First-principles data

According to r²SCAN, MgTeO4 (Cmmm, No. 65) has a mh* along the heaviest direction of 2.23 m_e, an energy separation between the highest and second-highest valence bands at the VBM k-point of 0.76 eV, a smallest direct gap between the first and second conduction bands near the band edge of 2.56 eV, a closest approach in energy of the top valence band to the next lower band around the VBM of 0.69 eV, an energy separation between the CBM and the opposite-spin conduction band edge of 0.00 eV and an abs(Ev↑ − Ev↓) of 0.00 eV.